formula & space group & case & method & remark & result \\
\hline
Sc2W3O12 & Pbcn & holes & r2SCAN with spin–orbit coupling & The holes are so heavy that they may hop rather than move in bands, which the calculation assumes & thermoelectric power at 900 K and a carrier density of 1e+18 cm⁻³ 841 uV/K; thermoelectric power at 900 K and a carrier density of 1e+19 cm⁻³ 642 uV/K; thermoelectric power at 900 K and a carrier density of 1e+20 cm⁻³ 444 uV/K; thermoelectric power at 900 K and a carrier density of 1e+21 cm⁻³ 248 uV/K \\
Mg$_{4}$TiN$_{4}$ & P-1 & p-type conduction & r2SCAN with spin–orbit coupling & - & peak relaxation-time-normalized power factor at room temperature 12 ×10¹⁰ W/(m K² s); peak relaxation-time-normalized power factor at 600 K 18 ×10¹⁰ W/(m K² s); peak relaxation-time-normalized power factor at 900 K 21 ×10¹⁰ W/(m K² s) \\